formula; space group; case; method; remark; result
BaGaAsO; P6₃mc, #186; at 600 K; r2SCAN; -; "lattice thermal conductivity along the a axis 3.5 W/m·K; κ_L,b 3.5 W/m·K; c-axis lattice thermal conductivity 1.8 W/m·K"
MnGaSe₃ (manganese gallium selenide); Cmc2₁, #36; at 300 K; r²SCAN+rVV10; "metallic, and in good metals electrons carry most of the heat; the lattice part leaves out scattering by electrons, so may be too high"; "lattice thermal conductivity along the a axis 6.0 W/m·K; κ_L,b 0.67 W/m·K; c-axis lattice thermal conductivity 4.6 W/m·K"
CmHCl₂; R3m, #160; at 300 K; r²SCAN+rVV10; -; "lattice thermal conductivity along the a axis 13 W/m·K; κ_L,b 13 W/m·K; c-axis lattice thermal conductivity 1.2 W/m·K"
MnInAlSe₄ (manganese indium aluminum selenide); I4̄, #82; at 300 K; r²SCAN+rVV10; -; "κ_L 5.1 W/m·K; isotopically pure lattice thermal conductivity 5.2 W/m·K; κ_L at 100 nm grain size 2.7 W/m·K; lattice contribution to the thermal diffusivity 3.5 mm²/s; isochoric heat capacity per unit volume 1.46 MJ/(m³ K); C_v-weighted anharmonic phonon linewidth as % of frequency 1.1"
CaBi₂O₆ (calcium bismuth oxide); P4₂/mnm, #136; at 300 K; r2SCAN; -; "lattice thermal conductivity along the a axis 9.0 W/m·K; κ_L,b 9.0 W/m·K; c-axis lattice thermal conductivity 8.4 W/m·K"
6H-BaRuO₃; P6₃/mmc, #194; at 300 K; r2SCAN; "metallic, and in good metals electrons carry most of the heat; the lattice part leaves out scattering by electrons, so may be too high"; "lattice thermal conductivity along the a axis 3.0 W/m·K; κ_L,b 3.0 W/m·K; c-axis lattice thermal conductivity 2.5 W/m·K"
CoCr(BO₃)₂; R3̄, #148; at 300 K; r²SCAN+U; -; "κ_L 47 W/m·K; isotopically pure lattice thermal conductivity 47 W/m·K; κ_L at 100 nm grain size 25 W/m·K; lattice contribution to the thermal diffusivity 16 mm²/s; isochoric heat capacity per unit volume 2.91 MJ/(m³ K); C_v-weighted anharmonic phonon linewidth as % of frequency 0.62"
Cu6WSiS8; P63mc; at 600 K; r2SCAN; -; "lattice thermal conductivity along the a axis 2.6 W/m·K; κ_L,b 2.6 W/m·K; c-axis lattice thermal conductivity 2.3 W/m·K"
Bi₃GaS₆ (bismuth gallium sulfide); Cmc2₁, #36; at 300 K; r²SCAN+rVV10; -; "lattice thermal conductivity along the a axis 0.64 W/m·K; κ_L,b 0.50 W/m·K; c-axis lattice thermal conductivity 0.75 W/m·K"
monoclinic BiScO₃; -; at 300 K; r2SCAN; -; "lattice thermal conductivity along the a axis 2.7 W/m·K; κ_L,b 2.2 W/m·K; c-axis lattice thermal conductivity 2.3 W/m·K"
Eu₂GeOsO₈; C2, #5; at 600 K; r2SCAN; -; "lattice thermal conductivity along the a axis 2.2 W/m·K; κ_L,b 1.7 W/m·K; c-axis lattice thermal conductivity 2.3 W/m·K"
SrCuSb (strontium copper antimonide); P6₃/mmc, #194; at 300 K; r²SCAN+rVV10; -; "κ_L 5.2 W/m·K; isotopically pure lattice thermal conductivity 5.2 W/m·K; κ_L at 100 nm grain size 3.6 W/m·K; lattice contribution to the thermal diffusivity 3.3 mm²/s; isochoric heat capacity per unit volume 1.57 MJ/(m³ K); C_v-weighted anharmonic phonon linewidth as % of frequency 1.0"